We ran rev-vdW-DF2 on Rh(CH2CHCHCH2)Cp adsorbed on Rh(100) (remark: this method missed its lab check; an adsorbate's ring lies on the surface, and has nearly left its metal) and found that its formation energy (against Rh(CH2CHCHCH2)Cp(g)) is -3.98 eV and its formation energy relative to Rh(s), CH$_{4}$(g) and H$_{2}$(g) is 6.92 eV.

When HCOO adsorbed on the (10-15) surface of Ru precovered with 2.4 Me-amd per nm² (1.69 nm² cell, Me-amd: N,N'-dimethylacetamidinate) is calculated with RPBE//rev-vdW-DF2 (remark: the same calculation in rev-vdW-DF2 missed its lab check on clean surfaces), the ΔE$_{form}$ with H$_{2}$O, CH$_{4}$ and H$_{2}$ gases as the energy reference is 1.68 eV.

We ran RPBE//rev-vdW-DF2 on CH2CC(O)O adsorbed on Ir(100) (remark: the same calculation in rev-vdW-DF2 missed its lab check) and found that its ΔE$_{form}$ with CH$_{4}$, H$_{2}$O and H$_{2}$ gases as the energy reference is 4.71 eV.